We ran binary-encounter-Bethe (BEB) theory on G0W0 levels//ωB97X-D3(BJ) on gaseous RuF(CO)4 (name: tetracarbonylfluororuthenium) (remark: not checked against measurements) and found that its maximum total electron ionization cross section σ_max is 18.4 Å² and its electron energy at the peak of the ionisation cross section is 94 eV.

When gaseous CoFCl2 (name: dichlorofluorocobalt) is calculated with binary-encounter-Bethe (BEB) theory on G0W0 levels//ωB97X-D3(BJ) (remark: not checked against measurements), the maximum total electron ionization cross section σ_max is 10.4 Å² and the electron energy at the peak of the ionisation cross section is 89 eV.

We ran binary-encounter-Bethe (BEB) theory on G0W0 levels//ωB97X-D3(BJ) on gaseous Mo(CO)5(thf) (name: pentacarbonyl(tetrahydrofuran)molybdenum) (remark: not checked against measurements) and found that its maximum total electron ionization cross section σ_max is 34.2 Å² and its electron energy at the peak of the ionisation cross section is 82 eV.

When gaseous SiF2(OiPr) (name: difluoro(isopropoxo)silicon) is calculated with binary-encounter-Bethe (BEB) theory on Hartree-Fock orbitals with an ωB97M-V threshold (remark: this method missed its lab check), the maximum total electron ionization cross section σ_max is 12.8 Å².

We ran binary-encounter-Bethe (BEB) theory on G0W0 levels//ωB97X-D3(BJ) on gaseous VI3 (name: vanadium triiodide) (remark: not checked against measurements) and found that its maximum total electron ionization cross section σ_max is 19.7 Å² and its electron energy at the peak of the ionisation cross section is 57 eV.

When gaseous NbO (name: niobium monoxide) is calculated with binary-encounter-Bethe (BEB) theory on G0W0 levels//ωB97X-D3(BJ) (remark: not checked against measurements), the maximum total electron ionization cross section σ_max is 7.90 Å² and the electron energy at the peak of the ionisation cross section is 65 eV.

When gaseous PhEt (name: ethylbenzene) is calculated with binary-encounter-Bethe (BEB) theory on G0W0 levels//ωB97X-D3(BJ) (remark: this method missed its lab check), the maximum total electron ionization cross section σ_max is 20.2 Å².

We ran binary-encounter-Bethe (BEB) theory on Hartree-Fock orbitals with an ωB97M-V threshold on gaseous Se(SMe)2 (name: bis(methanethiolato)selenium) (remark: this method missed its lab check) and found that its maximum total electron ionization cross section σ_max is 17.2 Å².